{"formula": "NaSbO3", "sg": "Cmcm", "xc": "MACE-MPA-0+D3(BJ) (machine-learned potential)", "remark": "without LO-TO splitting", "highest-frequency Γ mode without LO–TO splitting [cm-1]": 802}
{"formula": "Cu2HgSnSeTe3", "sg": "Ama2", "xc": "PET-OMat-S (machine-learned potential)", "remark": "without LO-TO splitting", "highest-frequency Γ mode without LO–TO splitting [cm-1]": 192}
{"formula": "Cu3Ni2", "sg": "Immm", "xc": "SevenNet-l3i5 (machine-learned potential)", "remark": "without LO-TO splitting", "highest-frequency Γ mode without LO–TO splitting [cm-1]": 272}
{"formula": "ZnZr3N2", "sg": "P6_3/mmc", "xc": "PET-MAD-S 1.6 (machine-learned potential)", "remark": "without LO-TO splitting", "highest-frequency Γ mode without LO–TO splitting [cm-1]": 494}
{"formula": "Pt4TaMg2Si3", "sg": "P-4m2", "xc": "PET-OMat-S (machine-learned potential)", "remark": "without LO-TO splitting", "highest-frequency Γ mode without LO–TO splitting [cm-1]": 443}
{"formula": "IrPd2", "sg": "Pnma", "xc": "PET-OMat-S (machine-learned potential)", "remark": "without LO-TO splitting", "highest-frequency Γ mode without LO–TO splitting [cm-1]": 215}
{"formula": "Cr3HfN2", "sg": "P4mm", "xc": "DFT (PBEsol)", "remark": "doubtful; without LO-TO splitting", "highest-frequency Γ mode without LO–TO splitting [cm-1]": 715}
{"formula": "IrTaBaO6", "sg": "P312", "xc": "r2SCAN meta-GGA", "remark": "without LO-TO splitting", "highest-frequency Γ mode without LO–TO splitting [cm-1]": 725}
{"formula": "Sr3Zn3SeTeS4", "sg": "C2", "xc": "PET-MAD-S 1.6 (machine-learned potential)", "remark": "without LO-TO splitting", "highest-frequency Γ mode without LO–TO splitting [cm-1]": 309}
{"formula": "Ni3Pt4Pd", "sg": "I4/mmm", "xc": "PET-OMat-S (machine-learned potential)", "remark": "without LO-TO splitting", "highest-frequency Γ mode without LO–TO splitting [cm-1]": 237}
{"formula": "UAg2F6", "sg": "P-62m", "xc": "PBEsol+U", "remark": "without LO-TO splitting", "highest-frequency Γ mode without LO–TO splitting [cm-1]": 458}
{"formula": "ZnCoC4N4Se4", "sg": "I-4", "xc": "MACE-MPA-0 (machine-learned potential)", "remark": "without LO-TO splitting", "highest-frequency Γ mode without LO–TO splitting [cm-1]": 2140}